CaCoSi (P4/nmm) was studied in r2SCAN, where its ΔEf equals -0.48 eV per atom.

ClInO (Pmmn, No. 59) was studied in r2SCAN, where its ΔEf equals -1.66 eV per atom.